Computed values

Task: estimate the phonons alone in PBEsol, at 300 K result for AlB2-type BaGa2 (space group P6/mmm, No. 191).
Answer: 300 K mean free path of conduction electrons 2.8 nm

Task: estimate the phonons alone in r2SCAN, at 300 K result for KBa4Zn2Al3Bi (space group P3m1).
Answer: 300 K mean free path of conduction electrons 12.3 nm

Task: estimate the phonons alone in PBEsol, at 300 K result for orthorhombic CaGa2 (space group Imma, No. 74).
Answer: 300 K mean free path of conduction electrons 9.1 nm

Q: What does phonons alone in r2SCAN, at 300 K give for cubic ThPo (space group Pm-3m, No. 221)?
A: The 300 K mean free path of conduction electrons is 24.6 nm.

Task: estimate the phonons alone in PBEsol, at 300 K result for tetragonal LaOsN2 (space group P4/mmm, No. 123).
Answer: 300 K mean free path of conduction electrons 11.2 nm

Q: What does phonons alone in PBEsol, at 300 K give for trigonal TcRh2 (space group P-3m1, No. 164)?
A: The 300 K mean free path of conduction electrons is 6.4 nm.

Task: estimate the phonons alone in PBEsol, at 300 K result for rhombohedral LiCa2Pd3 (space group R-3m, No. 166).
Answer: 300 K mean free path of conduction electrons 17.7 nm

Q: What does phonons alone in PBEsol, at 300 K give for ZrAgSn (space group P63mc)?
A: The 300 K mean free path of conduction electrons is 4.8 nm.

Q: What does phonons alone in PBEsol, at 300 K give for tetragonal YbPd2Ge2 (space group I4/mmm, No. 139)?
A: The 300 K mean free path of conduction electrons is 4.2 nm.

Q: What does phonons alone in PBEsol, at 300 K give for rhombohedral CsNi3HgS2 (space group R-3m, No. 166)?
A: The 300 K mean free path of conduction electrons is 22.8 nm.

Q: What does phonons alone in PBEsol, at 300 K give for orthorhombic VSiB (space group Cmcm, No. 63)?
A: The 300 K mean free path of conduction electrons is 19.4 nm.

Task: estimate the phonons alone in PBEsol, at 300 K result for B2 PdBe (space group Pm-3m, No. 221).
Answer: 300 K mean free path of conduction electrons 12.8 nm

Task: estimate the phonons alone in PBEsol, at 300 K result for tetragonal Ni2AlSi3 (space group P-4m2, No. 115).
Answer: 300 K mean free path of conduction electrons 25.2 nm

Q: What does phonons alone in PBEsol, at 300 K give for cubic NiAl2 (space group Fm-3m, No. 225)?
A: The 300 K mean free path of conduction electrons is 14.8 nm.

Q: What does phonons alone in PBEsol, at 300 K give for NaCa2Cu3Sb3 (space group P-6m2)?
A: The 300 K mean free path of conduction electrons is 13.2 nm.

Q: What does phonons alone in PBEsol, at 300 K give for trigonal NaZr2CS2 (space group P-3m1, No. 164)?
A: The 300 K mean free path of conduction electrons is 8.6 nm.

Q: What does phonons alone in PBEsol, at 300 K give for ZrGa3 (space group I4/mmm)?
A: The 300 K mean free path of conduction electrons is 12.3 nm.

Task: estimate the phonons alone in PBEsol, at 300 K result for hexagonal Sc2NCl (space group P63/mmc, No. 194).
Answer: 300 K mean free path of conduction electrons 13.3 nm

Q: What does phonons alone in PBEsol, at 300 K give for tetragonal Rh2TaSn (space group I4/mmm, No. 139)?
A: The 300 K mean free path of conduction electrons is 2.3 nm.

Task: estimate the phonons alone in PBEsol, at 300 K result for hexagonal CuIn (space group P6/mmm, No. 191).
Answer: 300 K mean free path of conduction electrons 14.1 nm

Task: estimate the phonons alone in PBEsol, at 300 K result for tetragonal Pd4Be3 (space group I4/mmm, No. 139).
Answer: 300 K mean free path of conduction electrons 26.3 nm

Task: estimate the phonons alone in PBEsol, at 300 K result for hexagonal Sr2Zn2I (space group P63/mmc, No. 194).
Answer: 300 K mean free path of conduction electrons 8.2 nm

Task: estimate the phonons alone in PBEsol, at 300 K result for orthorhombic YRhH4 (space group Cmcm, No. 63).
Answer: 300 K mean free path of conduction electrons 7.6 nm

Q: What does phonons alone in PBEsol, at 300 K give for tetragonal Ni2AlSi (space group P4/mmm, No. 123)?
A: The 300 K mean free path of conduction electrons is 16.9 nm.